Q: What does DFT-LDA give for LiZnN in P4/nmm?
A: The configurational energy (F-43m ordering taken as zero) is 106.3 meV atom⁻¹.